Simulation summary

Formula  Case  Method  Remark  Energy relative to the AcB CbA stacking [meV per unit cell]  Interlayer gap Δz between the interfacial atomic planes [angstrom]
bilayer of PtSSe (S-Pt-Se from the bottom) on PtSSe (Se-Pt-S from the bottom) in AcB AcB stacking  registry given bottom first, anions in caps  rev-vdW-DF2  not checked against measurements; sensitive to the choice of valence shells  -85.88  2.349